## LaTi$_2$Zn [P4/mmm, tetragonal]
optB88-vdW results
remark: doubtful
mean density of states in a window of roughly ±0.2 eV centred on E$_F$: 0.914 states/eV per atom